DFT results

According to r2SCAN with spin–orbit coupling + Boltzmann transport with a constant mean free path, LaOs2Si2 (I4/mmm) (r2SCAN structure) (remark: not checked against measurements) has a transverse orbital magnetoresistance Δρ/ρ at Bλ = 100 T nm (averaged over three axes) of 0.45 %, a transverse orbital magnetoresistance Δρ/ρ at Bλ = 1000 T nm (averaged over three axes) of 18 %, a longitudinal orbital magnetoresistance Δρ/ρ at Bℓ = 100 T nm, averaged over three axes of 0.091 % and a longitudinal orbital magnetoresistance Δρ/ρ at Bℓ = 1000 T nm, averaged over three axes of 2.3 %.
At the r2SCAN with spin–orbit coupling + Boltzmann transport with a constant mean free path level, K2Cu5Te5 (potassium copper telluride) (Cmcm, #63) (r2SCAN-optimized geometry with lattice parameters a < b < c) (remark: not checked against measurements; without dispersion, so weakly bound layers or chains may lie too far apart) shows a transverse orbital magnetoresistance Δρ/ρ at Bλ = 100 T nm (averaged over three axes) of 2.4 %, a transverse orbital magnetoresistance Δρ/ρ at Bλ = 1000 T nm (averaged over three axes) of 91 %, a longitudinal orbital magnetoresistance Δρ/ρ at Bℓ = 100 T nm, averaged over three axes of 0.83 % and a longitudinal orbital magnetoresistance Δρ/ρ at Bℓ = 1000 T nm, averaged over three axes of 11 %.
At the PBEsol + Boltzmann transport with a constant mean free path level, Lu5Tl3 (P63/mcm) (r2SCAN structure) (remark: not checked against measurements) shows a transverse orbital magnetoresistance Δρ/ρ at Bλ = 100 T nm (averaged over three axes) of 4.7 %, a transverse orbital magnetoresistance Δρ/ρ at Bλ = 1000 T nm (averaged over three axes) of 110 %, a longitudinal orbital magnetoresistance Δρ/ρ at Bℓ = 100 T nm, averaged over three axes of 2.0 % and a longitudinal orbital magnetoresistance Δρ/ρ at Bℓ = 1000 T nm, averaged over three axes of 32 %.
According to PBEsol + Boltzmann transport with a constant mean free path, Li2Ca2Ta3O10 (lithium calcium tantalum oxide) (I4/mmm, #139) (r2SCAN-relaxed structure) (remark: not checked against measurements) has a transverse orbital magnetoresistance Δρ/ρ at Bλ = 100 T nm (averaged over three axes) of 0.62 %, a transverse orbital magnetoresistance Δρ/ρ at Bλ = 1000 T nm (averaged over three axes) of 39 %, a longitudinal orbital magnetoresistance Δρ/ρ at Bℓ = 100 T nm, averaged over three axes of 0.047 % and a longitudinal orbital magnetoresistance Δρ/ρ at Bℓ = 1000 T nm, averaged over three axes of 0.51 %.
At the r2SCAN with spin–orbit coupling + Boltzmann transport with a constant mean free path level, the Sr-Co-Al compound SrCo2Al9 (P6/mmm, #191) (r2SCAN-relaxed structure) (remark: not checked against measurements) shows a transverse orbital magnetoresistance Δρ/ρ at Bλ = 100 T nm (averaged over three axes) of 0.78 %, a transverse orbital magnetoresistance Δρ/ρ at Bλ = 1000 T nm (averaged over three axes) of 23 %, a longitudinal orbital magnetoresistance Δρ/ρ at Bℓ = 100 T nm, averaged over three axes of 0.26 % and a longitudinal orbital magnetoresistance Δρ/ρ at Bℓ = 1000 T nm, averaged over three axes of 7.6 %.
At the r2SCAN + Boltzmann transport with a constant mean free path level, filled skutterudite Os4BaSb12 (r2SCAN-relaxed structure) (remark: not checked against measurements) shows a transverse orbital magnetoresistance Δρ/ρ at Bλ = 100 T nm (averaged over three axes) of 6.2 %, a transverse orbital magnetoresistance Δρ/ρ at Bλ = 1000 T nm (averaged over three axes) of 100 %, a longitudinal orbital magnetoresistance Δρ/ρ at Bℓ = 100 T nm, averaged over three axes of 2.5 % and a longitudinal orbital magnetoresistance Δρ/ρ at Bℓ = 1000 T nm, averaged over three axes of 31 %.
At the LAK + Boltzmann transport with a constant mean free path level, Heusler InCu2Lu (Fm-3m, #225) (r2SCAN-relaxed structure) (remark: not checked against measurements) shows a transverse orbital magnetoresistance Δρ/ρ at Bλ = 100 T nm (averaged over three axes) of 1.2 %, a transverse orbital magnetoresistance Δρ/ρ at Bλ = 1000 T nm (averaged over three axes) of 47 %, a longitudinal orbital magnetoresistance Δρ/ρ at Bℓ = 100 T nm, averaged over three axes of 0.63 % and a longitudinal orbital magnetoresistance Δρ/ρ at Bℓ = 1000 T nm, averaged over three axes of 11 %.
At the r2SCAN + Boltzmann transport with a constant mean free path level, the Zr-Be compound Zr2Be17 (R-3m, #166) (r2SCAN-relaxed structure) (remark: not checked against measurements) shows a transverse orbital magnetoresistance Δρ/ρ at Bλ = 100 T nm (averaged over three axes) of 3.3 %, a transverse orbital magnetoresistance Δρ/ρ at Bλ = 1000 T nm (averaged over three axes) of 67 %, a longitudinal orbital magnetoresistance Δρ/ρ at Bℓ = 100 T nm, averaged over three axes of 2.0 % and a longitudinal orbital magnetoresistance Δρ/ρ at Bℓ = 1000 T nm, averaged over three axes of 30 %.
At the PBEsol + Boltzmann transport with a constant mean free path level, LaCo2B2 (lanthanum cobalt boride) (I4/mmm, #139) (r2SCAN-relaxed structure) (remark: not checked against measurements) shows a transverse orbital magnetoresistance Δρ/ρ at Bλ = 100 T nm (averaged over three axes) of 0.71 %, a transverse orbital magnetoresistance Δρ/ρ at Bλ = 1000 T nm (averaged over three axes) of 19 %, a longitudinal orbital magnetoresistance Δρ/ρ at Bℓ = 100 T nm, averaged over three axes of 0.33 % and a longitudinal orbital magnetoresistance Δρ/ρ at Bℓ = 1000 T nm, averaged over three axes of 10 %.
At the r2SCAN with spin–orbit coupling + Boltzmann transport with a constant mean free path level, the Li-Cd-Sn compound Li2CdSn (Fm-3m, #225) (r2SCAN-relaxed structure) (remark: not checked against measurements; the lattice has imaginary phonons at 295 K in one or more functionals) shows a transverse orbital magnetoresistance Δρ/ρ at Bλ = 100 T nm (averaged over three axes) of 0.92 %, a transverse orbital magnetoresistance Δρ/ρ at Bλ = 1000 T nm (averaged over three axes) of 30 %, a longitudinal orbital magnetoresistance Δρ/ρ at Bℓ = 100 T nm, averaged over three axes of 0.47 % and a longitudinal orbital magnetoresistance Δρ/ρ at Bℓ = 1000 T nm, averaged over three axes of 9.8 %.
At the HSE06 + Boltzmann transport with a constant mean free path level, the Ba-Pt-Sn compound BaPtSn3 (I4mm, #107) (r2SCAN-relaxed structure) (remark: not checked against measurements) shows a transverse orbital magnetoresistance Δρ/ρ at Bλ = 100 T nm (averaged over three axes) of 2.0 %, a transverse orbital magnetoresistance Δρ/ρ at Bλ = 1000 T nm (averaged over three axes) of 50 %, a longitudinal orbital magnetoresistance Δρ/ρ at Bℓ = 100 T nm, averaged over three axes of 1.0 % and a longitudinal orbital magnetoresistance Δρ/ρ at Bℓ = 1000 T nm, averaged over three axes of 17 %.
At the HSE06 + Boltzmann transport with a constant mean free path level, Hf2CoP (hafnium cobalt phosphide) (P2_1/m, #11) (at the r2SCAN equilibrium geometry, lattice constants ordered b < a < c) (remark: not checked against measurements) shows a transverse orbital magnetoresistance Δρ/ρ at Bλ = 100 T nm (averaged over three axes) of 0.88 %, a transverse orbital magnetoresistance Δρ/ρ at Bλ = 1000 T nm (averaged over three axes) of 21 %, a longitudinal orbital magnetoresistance Δρ/ρ at Bℓ = 100 T nm, averaged over three axes of 0.40 % and a longitudinal orbital magnetoresistance Δρ/ρ at Bℓ = 1000 T nm, averaged over three axes of 7.8 %.